Formula	System	Functional	Remark	Result
SiO2/Si(110)	Si atom (bonded to 3 Si at 2.33 to 2.36 Å; 2.2 Å from the defect's centre; 2.9 Å into the Si from the interface) at a Si vacancy (charge -1; spin moment 1 μB; 2.9 Å into the Si from the interface) in a stack	PBEsol ΔSCF on HSE06 geometries	atoms' shifts narrowly missed their lab check; one small model of the interface; the mean of any spin-split line; the frozen core made Si's shifts 12% too large in test molecules	core-level Si 2p binding-energy shift (relative to the same atom without the defect) -0.88 eV
Si4O5N2/Si(001)	Si atom (bonded to 2 O at 1.62 to 1.66 Å and 1 N at 1.73 Å; 1.4 Å from the defect's centre; 4.9 Å into the amorphous Si4O5N2 from the other interface) at an O vacancy (charge 0; 4.7 Å into the amorphous Si4O5N2 from the interface) in a stack	HSE06 ΔSCF	atoms' shifts narrowly missed their lab check; one small model of the interface; the frozen core made Si's shifts 12% too large in test molecules	core-level Si 2p binding-energy shift (relative to the same atom without the defect) -0.77 eV
SiO2/4H-SiC(11-20) stack	Si atom (bonded to 1 O at 1.83 Å and 3 C at 1.85 to 1.86 Å; 1.9 Å from the defect's centre; 2.3 Å into the 4H-SiC from the interface) at a C vacancy (charge +1; spin moment 1 μB; 2.2 Å into the 4H-SiC from the interface) in a stack	HSE06 ΔSCF	atoms' shifts narrowly missed their lab check; one small model of the interface; the mean of any spin-split line; atoms move off their sites; the frozen core made Si's shifts 12% too large in test molecules	core-level Si 2p binding-energy shift (relative to the same atom without the defect) 1.53 eV
SiO2 with an underlying Si3N4 layer	Si atom (bonded to 2 O at 1.61 to 1.64 Å, 1 N at 1.70 Å and 1 Si at 2.42 Å; 1.3 Å from the defect's centre; 0.1 Å into the amorphous Si3N4 from the interface) at an O vacancy (charge -1; spin moment 1 μB; 0.3 Å into the amorphous Si3N4 from the interface) in a stack	PBEsol ΔSCF on HSE06 geometries	atoms' shifts narrowly missed their lab check; one small model of the interface; the mean of any spin-split line; the carrier is trapped on other atoms nearby; the frozen core made Si's shifts 12% too large in test molecules	core-level Si 2p binding-energy shift (relative to the mean line inside the amorphous Si3N4 without the defect) -0.55 eV
HfO2/SiO2 on Si(001)	Si atom (bonded to 3 O at 1.61 to 1.65 Å and 1 Si at 2.38 Å; 1.3 Å from the defect's centre; 1.7 Å into the amorphous SiO2 from the SiO2/HfO2 interface nearest the channel's upper face) at an O vacancy (charge 0; 1.6 Å into the amorphous SiO2 from the SiO2/HfO2 interface nearest the channel's upper face) in a stack	PBEsol ΔSCF on HSE06 geometries	atoms' shifts narrowly missed their lab check; one small model of the interface; a final state kept from drawing electrons into an empty level; the frozen core made Si's shifts 12% too large in test molecules	core-level Si 2p binding-energy shift (relative to the same atom without the defect) -0.38 eV; initial-state part of the Si 2p shift (relative to the same atom without the defect) -0.02 eV; final-state (screening) part of the Si 2p shift (relative to the same atom without the defect) -0.36 eV
SiO2/GaN (polar faces)	Si atom (bonded to 3 O at 1.62 to 1.64 Å and 1 Si at 2.39 Å; 1.7 Å from the defect's centre; 4.3 Å into the amorphous SiO2 from the interface at the N face (000-1) of GaN) at an O vacancy (charge 0; 2.7 Å into the amorphous SiO2 from the interface at the N face (000-1) of GaN) in a stack	HSE06 ΔSCF	atoms' shifts narrowly missed their lab check; one small model of the interface; the frozen core made Si's shifts 12% too large in test molecules	core-level Si 2p binding-energy shift (relative to the same atom without the defect) -0.60 eV
film of SiO2 on (110) Si0.75Ge0.25 fully strained to Si	Si atom (bonded to 1 O at 1.64 Å, 1 N at 1.82 Å and 2 Si at 2.43 to 2.47 Å; bonded to the added N; 0.8 Å into the Si0.75Ge0.25 from the interface) at a Si dangling bond (backed by three Si, a centre of the Pb family) with N in place of the Si (charge 0; 1.2 Å into the Si0.75Ge0.25 from the interface) in a stack	r²SCAN ΔSCF on HSE06 geometries	atoms' shifts narrowly missed their lab check; one small model of the interface; the frozen core made Si's shifts 12% too large in test molecules	core-level Si 2p binding-energy shift (relative to the mean line inside the Si0.75Ge0.25 without the defect) 1.90 eV
amorphous SiO2 capped with amorphous HfO2	Si atom (bonded to 4 O at 1.61 to 1.66 Å; 3.8 Å from the defect's centre; 0.8 Å into the amorphous SiO2 from the interface) at interstitial O (charge 0; 1.8 Å into the amorphous HfO2 from the interface) in a stack	r²SCAN ΔSCF on HSE06 geometries	atoms' shifts narrowly missed their lab check; one small model of the interface; includes a wider rearrangement of the stack; atoms move off their sites; the frozen core made Si's shifts 12% too large in test molecules	core-level Si 2p binding-energy shift (relative to the same atom without the defect) 0.16 eV
HfO2/SiO2/Si0.75Ge0.25(001) (channel strained to Si)	Si atom (bonded to 1 O at 1.65 Å, 1 Br at 2.25 Å, 1 Si at 2.31 Å and 1 Ge at 2.32 Å; bonded to the added Br; 0.8 Å into the Si0.75Ge0.25 from the Si0.75Ge0.25/SiO2 interface at the channel's upper face) at a Si dangling bond (backed by one Ge, one O and one Si) with added Br (charge 0; 0.2 Å into the Si0.75Ge0.25 from the Si0.75Ge0.25/SiO2 interface at the channel's upper face) in a stack	PBEsol ΔSCF on HSE06 geometries	atoms' shifts narrowly missed their lab check; one small model of the interface; the alloy is an ordered stand-in; the frozen core made Si's shifts 12% too large in test molecules	core-level Si 2p binding-energy shift (relative to the same atom without the defect) 0.56 eV; initial-state part of the Si 2p shift (relative to the same atom without the defect) 0.70 eV; final-state (screening) part of the Si 2p shift (relative to the same atom without the defect) -0.14 eV
Si2N2O/Si(001)	Si atom (bonded to 1 O at 1.60 Å, 2 N at 1.72 to 1.76 Å and 1 Si at 2.59 Å; 1.4 Å from the defect's centre; 1.6 Å into the amorphous Si2N2O from the interface) at an O vacancy (charge 0; 2.8 Å into the amorphous Si2N2O from the interface) in a stack	PBEsol ΔSCF on HSE06 geometries	atoms' shifts narrowly missed their lab check; one small model of the interface; the frozen core made Si's shifts 12% too large in test molecules	core-level Si 2p binding-energy shift (relative to the same atom without the defect) -0.45 eV; initial-state part of the Si 2p shift (relative to the same atom without the defect) 0.05 eV; final-state (screening) part of the Si 2p shift (relative to the same atom without the defect) -0.50 eV
4H-SiC	sulfur at the carbon position neighboring a hydrogen interstitial defect, 4H polytype, charge +1, on the C site with 4 Si at 1.89 Å, atom: Si with 1 H at 1.50 Å, 3 C at 1.86 Å and 1 S at 2.34 Å, 1.5 Å from the defect	HSE06 ΔSCF on r²SCAN geometries	such values missed their lab check; the frozen core may make Si's shifts 10 to 20% too large	core-level Si 2p binding-energy shift (relative to the same site in the perfect crystal) 0.13 eV; core-level Si 2p binding-energy shift (relative to the mean over Si's sites in the perfect crystal) 0.14 eV
interface model of orthorhombic Hf0.5Zr0.5O2(100) on a-SiO2	Si atom (bonded to 3 O at 1.61 to 1.66 Å and 1 Si at 2.27 Å; 2.6 Å from the defect's centre; 1.6 Å into the amorphous SiO2 from the interface) at an O vacancy (charge 0; 0.6 Å into the amorphous SiO2 from the interface) in a stack	PBEsol ΔSCF on HSE06 geometries	atoms' shifts narrowly missed their lab check; one small model of the interface; the alloy is an ordered stand-in; includes a wider rearrangement of the stack; the frozen core made Si's shifts 12% too large in test molecules	core-level Si 2p binding-energy shift (relative to the same atom without the defect) -0.97 eV; initial-state part of the Si 2p shift (relative to the same atom without the defect) -0.64 eV; final-state (screening) part of the Si 2p shift (relative to the same atom without the defect) -0.33 eV